DFT results

Calculations on C3 N1 Zr4 in R-3m with DFT-r2SCAN yield a formation energy of -1.3 eV atom⁻¹.

With r²SCAN+rVV10, we obtain for Er1 F6 Rb3 in Fm-3m a formation energy of -3.6 eV atom⁻¹.